Simulation summary

At the r2SCAN + T-matrix and Boltzmann transport level, an Al-for-Ga substitution in α-Ga2O3 (neutral defects at 1e20 cm⁻³) (remark: this method missed its lab check) shows a mean phonon-defect scattering rate from the force-constant change alone (1.5 THz) of 0.022 ns⁻¹, a mean phonon-defect scattering rate from the force-constant change alone (2 THz) of 0.10 ns⁻¹, a mean phonon-defect scattering rate from the force-constant change alone (3 THz) of 1.1 ns⁻¹, a mean phonon-defect scattering rate from the force-constant change alone (4 THz) of 7.2 ns⁻¹, a mean phonon-defect scattering rate from the force-constant change alone (6 THz) of 5.3 ns⁻¹ and a mean phonon-defect scattering rate from the force-constant change alone (8 THz) of 6.2 ns⁻¹. According to r2SCAN + T-matrix and Boltzmann transport, an As-for-Zn substitution in ZnInGaO4 in R3m (ordered model, q = +3, n_def = 1×10²⁰ cm⁻³, without phonon-carrier scattering) (remark: this method missed its lab check on dopants that give free carriers; the defect's scattering is probably a little low; the real, disordered material conducts heat much less well) has a mean phonon-defect scattering rate from the force-constant change alone (0.5 THz) of 0.16 ns⁻¹, a mean phonon-defect scattering rate from the force-constant change alone (1 THz) of 3.2 ns⁻¹, a mean phonon-defect scattering rate from the force-constant change alone (1.5 THz) of 27 ns⁻¹, a mean phonon-defect scattering rate from the force-constant change alone (2 THz) of 140 ns⁻¹, a mean phonon-defect scattering rate from the force-constant change alone (3 THz) of 88 ns⁻¹ and a mean phonon-defect scattering rate from the force-constant change alone (4 THz) of 120 ns⁻¹. At the r2SCAN + T-matrix and Boltzmann transport level, a vanadium-for-Ga substitution in GaP (1×10^20 uncharged defects per cm³, each with 2 unpaired electrons) (remark: this method missed its lab check; leaves out scattering by the defect's spin or reorientation) shows a mean phonon-defect scattering rate from the force-constant change alone (0.5 THz) of 0.0073 ns⁻¹, a mean phonon-defect scattering rate from the force-constant change alone (1 THz) of 0.13 ns⁻¹, a mean phonon-defect scattering rate from the force-constant change alone (1.5 THz) of 0.81 ns⁻¹, a mean phonon-defect scattering rate from the force-constant change alone (2 THz) of 3.3 ns⁻¹ and a mean phonon-defect scattering rate from the force-constant change alone (3 THz) of 19 ns⁻¹. According to PBEsol (partly with r2SCAN force constants) + T-matrix and Boltzmann transport, a Pt-for-C substitution in 4H-SiC (4H structure, k site of the C sublattice, defect charge +2, 1e20 defects per cm³, phonon-carrier scattering excluded) (remark: the same calculation in r2SCAN missed its lab check on dopants that give free carriers; the defect's scattering is probably a little low; from a small supercell, whose images affect the defect strongly) has a mean phonon-defect scattering rate from the force-constant change alone (2 THz) of 0.31 ns⁻¹, a mean phonon-defect scattering rate from the force-constant change alone (3 THz) of 17 ns⁻¹, a mean phonon-defect scattering rate from the force-constant change alone (4 THz) of 17 ns⁻¹, a mean phonon-defect scattering rate from the force-constant change alone (6 THz) of 67 ns⁻¹, a mean phonon-defect scattering rate from the force-constant change alone (8 THz) of 130 ns⁻¹ and a mean phonon-defect scattering rate from the force-constant change alone (12 THz) of 120 ns⁻¹. At the r2SCAN + T-matrix and Boltzmann transport level, a Ga-for-Al substitution in alpha-Al2O3 (neutral defects at 1e20 cm⁻³) (remark: this method missed its lab check) shows a mean phonon-defect scattering rate from the force-constant change alone (2 THz) of 0.012 ns⁻¹, a mean phonon-defect scattering rate from the force-constant change alone (3 THz) of 0.071 ns⁻¹, a mean phonon-defect scattering rate from the force-constant change alone (4 THz) of 0.26 ns⁻¹, a mean phonon-defect scattering rate from the force-constant change alone (6 THz) of 2.1 ns⁻¹, a mean phonon-defect scattering rate from the force-constant change alone (8 THz) of 9.6 ns⁻¹ and a mean phonon-defect scattering rate from the force-constant change alone (12 THz) of 18 ns⁻¹. According to r2SCAN + T-matrix and Boltzmann transport, La on In's site in zinc-blende InP in F-43m (neutral, 1e20 defects/cm³) (remark: this method missed its lab check) has a mean phonon-defect scattering rate from the force-constant change alone (0.5 THz) of 0.34 ns⁻¹, a mean phonon-defect scattering rate from the force-constant change alone (1 THz) of 19 ns⁻¹, a mean phonon-defect scattering rate from the force-constant change alone (1.5 THz) of 110 ns⁻¹, a mean phonon-defect scattering rate from the force-constant change alone (2 THz) of 56 ns⁻¹ and a mean phonon-defect scattering rate from the force-constant change alone (3 THz) of 25 ns⁻¹. At the HSE06 (partly with r2SCAN force constants) + T-matrix and Boltzmann transport level, Zn at an interstitial site in cubic In2O3 (charge state +2, free-carrier scattering neglected, defect concentration 1 × 10²⁰ cm⁻³) (remark: the same calculation in r2SCAN missed its lab check on dopants that give free carriers; the defect's scattering is probably a little low) shows a mean phonon-defect scattering rate from the force-constant change alone (0.5 THz) of 0.13 ns⁻¹, a mean phonon-defect scattering rate from the force-constant change alone (1 THz) of 2.6 ns⁻¹, a mean phonon-defect scattering rate from the force-constant change alone (1.5 THz) of 19 ns⁻¹, a mean phonon-defect scattering rate from the force-constant change alone (2 THz) of 81 ns⁻¹, a mean phonon-defect scattering rate from the force-constant change alone (3 THz) of 130 ns⁻¹ and a mean phonon-defect scattering rate from the force-constant change alone (4 THz) of 120 ns⁻¹. At the r2SCAN + T-matrix and Boltzmann transport level, an Ir-for-Ga substitution in GaN (charge state +2, free-carrier scattering neglected, defect concentration 1 × 10²⁰ cm⁻³) (remark: this method missed its lab check on dopants that give free carriers; the defect's scattering is probably a little low) shows a mean phonon-defect scattering rate from the force-constant change alone (1 THz) of 0.031 ns⁻¹, a mean phonon-defect scattering rate from the force-constant change alone (1.5 THz) of 0.19 ns⁻¹, a mean phonon-defect scattering rate from the force-constant change alone (2 THz) of 0.72 ns⁻¹, a mean phonon-defect scattering rate from the force-constant change alone (3 THz) of 9.8 ns⁻¹, a mean phonon-defect scattering rate from the force-constant change alone (4 THz) of 69 ns⁻¹ and a mean phonon-defect scattering rate from the force-constant change alone (6 THz) of 47 ns⁻¹.